Simulation summary

crystal & symmetry & system & theory & remark & result \\
\hline
a-InGaZnO$_4$ (cooling rate 270 K/ps) & - & In atom (bonded to 5 O; to 6 O without the defect; 3.43 Å from the defect) at an O vacancy holding one H (charge -1; as H on metal; the missing O was bonded to 1 In, 1 Ga and 2 Zn; nearest metals Ga at 1.7 Å, Zn at 1.9 Å, In at 2.1 Å, Zn at 2.2 Å and Zn at 3.4 Å) & LAK on r²SCAN geometries & such values missed their lab check, which had only other elements; a learned potential made the glass; metals trap two of the electrons, and in HSE06 such forms are almost never as stable as charge +1 & C_Q (e²qQ/h) of ¹¹⁵In -256 MHz \\
a free-standing (001) film of 6 cation layers cut from monoclinic (P21/c) ZrO2 & - & 2×1 cell, bare, doped with 1 Y for Zr and 1 interstitial H per 54 Å² cell, dopants in the second cation layer & PBEsol on r²SCAN+rVV10 geometries & not checked against measurements & Y solution energy with bixbyite Y$_2$O$_3$ and H$_2$O as sources and monoclinic ZrO$_2$ as sink -0.686 eV per Y; vacuum-level offset of the doped film minus that of the undoped film (dopant-side face relative to the opposite face) -0.28 eV \\
TMS-silylated amorphous SiO$_2$ with 2.1 O-SiMe3 and 2.1 OH per nm² & - & C atom (in C4H8O; bonded to 3 H and C) of reacted butanal (turned into C5H11O (with CH3 from the slab, on Si)), at a coverage of 0.69/nm² & r²SCAN ΔSCF on r²SCAN+rVV10 geometries & its lab check passed, but had no case like this; one small patch, and a learned potential made the glass; the surface is metastable, as it has a lower form; other products may be lower & C 1s core ionization energy (relative to the vacuum level of the surface with no adsorbate, calibrated using one experimental peak) 289.50 eV \\
bare cubic TaN(100), distorted & - & etch step HBr(g) → Br (on 1 Ta) + H (on 1 N) (HBr splitting its H-Br bond, starting over Ta and N), 1.54 nm² cell & r²SCAN+rVV10 & its electronic state is in doubt; the ideal slab's distortion is peculiar to this cell & zero-point vibrational energy correction to the reaction energy, separated reactants to product 0.18 eV \\
4H-carborundum & - & complex formed by a Ti-on-Si substitution and a Si-on-C antisite defect, 4H polytype, charge +1, spin 1/2, on the quasi-cubic site of C and the quasi-cubic site of Si, about C3v symmetry, nucleus: Ti with 4 C at 1.97 to 2.16 Å and 4 Si at 2.49 to 2.57 Å, part of the defect, 2.49 Å from the atom with the most spin & DD-PBE0 on HSE06 geometries & - & N↑ − N↓ in the atom's Voronoi cell 0.196 electrons \\
CoCl2 adsorbed on Co/Si-terminated CoSi(100) precovered with 20.5 Co per nm² & - & 1.17 nm² cell & optB88-vdW//rev-vdW-DF2 & the same calculation in rev-vdW-DF2 missed its lab check on clean surfaces; it may split as it lands & adsorption energy ΔE$_{ads}$ (exothermic negative) -4.28 eV; ΔE$_{ads}$ relative to the clean surface (positive = weaker adsorption) -0.43 eV \\
Ni(dmap)2 + OH → Ni(CH$_3$N(CH$_2$)CH$_2$CH(CH$_3$)O)(dmap) + H$_2$O in the gas phase & - & dmap: 1-dimethylamino-2-propoxide & PBE0-D3(BJ)//ωB97X-D3(BJ) (ωB97X-V for some structures) & the same calculation in ωB97M-V missed its lab check on transition metals' reaction enthalpies; spin-contaminated & enthalpy of reaction at 298 K -130.6 kJ mol⁻¹ \\
Al2O3 on 4H-SiC(0001) & - & Al atom (bonded to 5 O at 1.82 to 2.01 Å; 1.7 Å from the defect's centre; 1.9 Å into the amorphous Al2O3 from the interface at the C face (000-1) of 4H-SiC) at an O vacancy (charge +2; 2.1 Å into the amorphous Al2O3 from the interface at the C face (000-1) of 4H-SiC) in a stack & r²SCAN ΔSCF on HSE06 geometries & atoms' shifts narrowly missed their lab check; one small model of the interface; includes a wider rearrangement of the stack; the frozen core made Al's shifts 12% off in test molecules & aluminum 2p binding energy minus its average over the interior of the amorphous Al$_2$O$_3$ lacking the defect 0.93 eV \\
AlN(10-10), with one OH on each top Al and one H on each top N & - & surface O atom (bonded to H and Al, and to Ti of the adsorbate; donating an H bond to O; level with the adsorbate-free surface's top heavy atom; one of 2 alike) beside intact adsorbed TiCl4, coverage 1.08 per nm² & HSE06 ΔSCF on r²SCAN+rVV10 geometries & its lab check passed, but had no case like this; the surface is metastable, as it has a lower form & O 1s core ionization energy (relative to the vacuum level of the surface with no adsorbate, calibrated using one experimental peak) 536.91 eV \\
m-hafnium dioxide & - & Se-on-O substitution, charge -1, spin 1/2, on the O site with 3 Hf at a mean 2.08 Å, about C1 symmetry, nucleus: O with 3 Hf at 2.03 to 2.18 Å, 2.18 Å from the atom with the most spin & DD-PBE0 on HSE06 geometries & - & isotropic hyperfine parameter a for ¹⁷O -3.09 MHz; anisotropic ¹⁷O hyperfine coupling constant b (A∥ = a + 2b) -2.33 MHz; ¹⁷O quadrupole coupling constant 1.76 MHz; N↑ − N↓ in the atom's Voronoi cell 0.051 electrons \\
gallium(III) nitride (GaN) & - & complex formed by a N-site vacancy and a Fe-on-Ga substitution, net spin moment: 5 μB for charge +1, 4 μB for charge 0 & r2SCAN meta-GGA & such values missed their lab check & full width at half maximum of the emission band at 0 K for hole capture at charge 0 0.36 eV \\
SiO$_2$/Si(001) & - & Si atom (bonded to 1 S at 2.05 Å and 3 Si at 2.30 to 2.41 Å; bonded to the added S; 0.7 Å into the Si from the interface) at a Si dangling bond (backed by three Si, a model of the Pb1 centre) with added S (charge -1; at the interface) in a stack & HSE06 hybrid DFT & one small model of the interface & q$_{IAO}$(Si) in the ground state 0.16 e \\
cubic yttrium(III) oxide & Ia-3, no. 206 & complex formed by an Y-site vacancy and a N-on-O substitution, charge -1, spin 1/2, on the Y site with 6 O at a mean 2.28 Å, about C1 symmetry, nucleus: Y with 5 O at 2.21 to 2.34 Å and 1 N at 2.55 Å, 2.55 Å from the atom with the most spin & HSE06 hybrid DFT & this charge is never the stable one & N↑ − N↓ in the atom's Voronoi cell 0.001 electrons; site-projected net spin of s character (PAW sphere) -0.001 electrons; N$_p$↑ − N$_p$↓ in the atom's PAW sphere -0.001 electrons; atomic d spin population ρ$_d$ (PAW sphere) 0.002 electrons; f-electron spin density integrated over the atomic PAW sphere 0.001 electrons \\
wurtzite InN & P63mc & Si on In's site, charge +1, no free-carrier scattering, averaged over directions & PBEsol (partly with r²SCAN force constants) + T-matrix and Boltzmann transport & the same calculation in r2SCAN missed its lab check on dopants that give free carriers; the defect's scattering is probably a little low; the host's gap nearly or wholly closes in this functional & defect density required to reduce the lattice thermal conductivity by 10% at 300 K 6.1e+18 per cm³; defect density required to reduce the lattice thermal conductivity by 50% at 300 K 1.1e+20 per cm³ \\
hexagonal lanthanum(III) oxide & P-3m1, no. 164 & complex formed by a Zr-on-La substitution and a F-on-O substitution, lowest-energy structure taken separately for each charge & HSE06 hybrid DFT & the supercell may bias an open shell's anisotropy; not checked against measurements & P$_{min}$ (q = +1, E$_F$ at VBM), lowest principal value of the elastic dipole tensor P$_{ij}$ (P > 0 for expansion) -4.3 eV; P$_2$ (principal elastic dipole components ordered P$_1$ ≤ P$_2$ ≤ P$_3$, positive = expansive), q = +1, E$_F$ = E$_{VBM}$ -0.6 eV; elastic dipole tensor, max. principal value (q = +1, E$_F$ at VBM, > 0 for expansion) 1.0 eV \\
amorphous In-Ga-Zn oxide (In:Ga:Zn = 10:1:1) & - & In atom (bonded to 5 O at 2.09 to 2.21 Å), defect-free, quenched sample 7 & HSE06 on r²SCAN geometries & such values missed their lab check, which had only other elements; a learned potential made the glass; the sign means little, as η is near 1 & C_Q (e²qQ/h) of ¹¹⁵In 84 MHz \\